formula & system & method & remark & result \\
\hline
amorphous Al2O3 with 7.2 F per nm² & Si atom (bonded to 2 N and 2 C) of intact adsorbed SiMe2(NMe2)2, coverage 0.90 per nm² & r²SCAN ΔSCF on r²SCAN+rVV10 geometries & its lab check passed, but had no case like this; one small patch, and a learned potential made the glass; the surface is metastable, as it has a lower form & core-level Si 2p3/2 binding energy (from the vacuum level of the adsorbate-free surface, calibrated to one measured line) 108.47 eV \\
hydroxylated anatase TiO$_2$ (001) facet with 4.7 singly coordinated OH groups per nm² & Si atom (in Cl3Si; bonded to 3 Cl, and to O of the surface) of the adsorbed product of the step O-H* + SiCl4 → O-SiCl3* + HCl, surface coverage 0.78 nm⁻² & PBEsol ΔSCF on r²SCAN+rVV10 geometries & its lab check passed, but had no case like this; the real surface's full reconstruction is left out; the product may have lower forms & core-level Si 2p3/2 binding energy (from the vacuum level of the adsorbate-free surface, calibrated to one measured line) 108.51 eV \\
β-Si$_3$N$_4$ (0001) surface without adsorbates & surface Si atom (bonded to 3 N, and to O of the adsorbate; 0.2 Å below the adsorbate-free surface's top heavy atom; one of 2 alike) beside intact adsorbed dicobalt hexacarbonyl tert-butylacetylene, surface coverage 0.67 nm⁻² & PBEsol ΔSCF on r²SCAN+rVV10 geometries & its lab check passed, but had no case like this; the surface is metastable, as it has a lower form; partly dissociated, with a bond stretched by over 18%; at best metastable, as a reacted form is lower; a bond of the surface opens & core-level Si 2p3/2 binding energy (from the vacuum level of the adsorbate-free surface, calibrated to one measured line) 106.54 eV; core-level Si 2p3/2 binding-energy shift (relative to the substrate's own line) -0.18 eV \\
Si(100)-2×1 surface saturated with H–Si–Si–NH$_2$ dimers, all oriented the same way within a row & surface Si atom (bonded to N and 2 Si, and to F of the adsorbate; 1.6 Å below the adsorbate-free surface's top heavy atom) beside reacted XeF2 (split into Xe (with no bond to the surface) and 2 × F (on Si)), surface coverage 0.85 nm⁻² & r²SCAN ΔSCF on r²SCAN+rVV10 geometries & its lab check passed, but had no case like this; other products may be lower & core-level Si 2p3/2 binding energy (from the vacuum level of the adsorbate-free surface, calibrated to one measured line) 104.88 eV; core-level Si 2p3/2 binding-energy shift (relative to the substrate's own line) 1.64 eV; initial-state part of the Si 2p3/2 shift (relative to the substrate's own line) 0.85 eV; final-state (screening) part of the Si 2p3/2 shift (relative to the substrate's own line) 0.79 eV \\
trimethylsilylated α-cristobalite SiO$_2$(101) (2.4 OSiMe3/nm², 2.4 OH/nm²) & surface Si atom (bonded to O and 2 C, and to O of the adsorbate; 1.4 Å below the adsorbate-free surface's top heavy atom) beside reacted SOCl2 (turned into CH3Cl2OS (with CH3 from the slab, on Si)), surface coverage 0.61 nm⁻² & PBEsol ΔSCF on r²SCAN+rVV10 geometries & its lab check passed, but had no case like this; one of several forms of this termination; other products may be lower & core-level Si 2p3/2 binding energy (from the vacuum level of the adsorbate-free surface, calibrated to one measured line) 106.40 eV; core-level Si 2p3/2 binding-energy shift (relative to the substrate's own line) -1.19 eV \\
bare NiSi(010), in the setting Pnma, whose b is the shortest axis & surface Si atom (bonded to 6 Ni and Si, and to Ti of the adsorbate; 1.4 Å below the adsorbate-free surface's top heavy atom) beside reacted TiI4 (split into I2Ti (on Ni and Si), I (on Si) and I (on Ni)), coverage 0.89 per nm² & RPBE ΔSCF on r²SCAN+rVV10 geometries & its lab check passed, but had no case like this; the thin slab distorts; the surface is metastable, as it has a lower form; other products may be lower & core-level Si 2p3/2 binding energy (from the Fermi level, calibrated to one measured line) 99.59 eV; core-level Si 2p3/2 binding-energy shift (relative to the substrate's own line) -0.09 eV \\
bare C54-TiSi2(001) & surface Si atom (bonded to Si and 4 Ti, and to Hf of the adsorbate; 0.2 Å below the adsorbate-free surface's top heavy atom) beside intact adsorbed HfCp(NMe2)3, coverage 0.64 per nm² & RPBE ΔSCF on r²SCAN+rVV10 geometries & its lab check passed, but had no case like this; the thin slab distorts; the surface is metastable, as it has a lower form; partly dissociated, with a bond stretched by over 18%; at best metastable, as a reacted form is lower & core-level Si 2p3/2 binding energy (from the Fermi level, calibrated to one measured line) 99.19 eV; core-level Si 2p3/2 binding-energy shift (relative to the substrate's own line) 0.12 eV \\
clean AlN(10$\bar{1}$0) slab & Si atom (in C5H16NSi2; bonded to N and 2 C, and to N of the surface) of reacted SiMe3(NHSiMe3) (split into C5H16NSi2 (on Al and N) and CH3 (on Al)), surface coverage 0.59 nm⁻² & PBEsol ΔSCF on r²SCAN+rVV10 geometries & its lab check passed, but had no case like this; other products may be lower & core-level Si 2p3/2 binding energy (from the vacuum level of the adsorbate-free surface, calibrated to one measured line) 106.21 eV \\
uncovered (111) face of platinum & Si atom (in C3H9Si; bonded to 3 C, and to Pt of the surface) of reacted SiHMe3 (split into C3H9Si (on Pt) and H (on Pt)), surface coverage 0.94 nm⁻² & PBEsol ΔSCF on r²SCAN+rVV10 geometries & its lab check passed, but had no case like this; other products may be lower & core-level Si 2p3/2 binding energy (from the Fermi level, calibrated to one measured line) 99.17 eV \\
wurtzite ZnO(10$\bar{1}$0) face after fluorination to 11.9 F atoms per nm² & Si atom (in ClH2Si; bonded to 2 H and Cl, and to F of the surface) of reacted SiH2Cl2 (split into ClFH2Si (with F from the slab, with no bond to the surface) and Cl (on Zn)), surface coverage 0.75 nm⁻² & PBEsol ΔSCF on r²SCAN+rVV10 geometries & its lab check passed, but had no case like this; the surface is metastable, as it has a lower form; other products may be lower & core-level Si 2p3/2 binding energy (from the vacuum level of the adsorbate-free surface, calibrated to one measured line) 108.65 eV \\
adsorbate-free CoSi$_2$(111) cut to expose an intact Si-Co-Si sandwich layer & surface Si atom (bonded to 3 Co and Si, and to O of the adsorbate; 0.6 Å above the adsorbate-free surface's top heavy atom) beside intact adsorbed RuO4, surface coverage 0.91 nm⁻² & r²SCAN ΔSCF on r²SCAN+rVV10 geometries & its lab check passed, but had no case like this; partly dissociated, with a bond stretched by over 18%; may be in another magnetic state; at best metastable, as a reacted form is lower; a bond of the surface opens & core-level Si 2p3/2 binding energy (from the Fermi level, calibrated to one measured line) 98.70 eV; core-level Si 2p3/2 binding-energy shift (relative to the substrate's own line) -0.69 eV; initial-state part of the Si 2p3/2 shift (relative to the substrate's own line) -0.15 eV; final-state (screening) part of the Si 2p3/2 shift (relative to the substrate's own line) -0.54 eV \\
uncovered (0001) face of ruthenium & Si atom (bonded to 2 C and 2 Cl) of intact adsorbed SiMe2Cl2, surface coverage 0.99 nm⁻² & RPBE ΔSCF on r²SCAN+rVV10 geometries & its lab check passed, but had no case like this; at best metastable, as a reacted form is lower & core-level Si 2p3/2 binding energy (from the Fermi level, calibrated to one measured line) 102.13 eV \\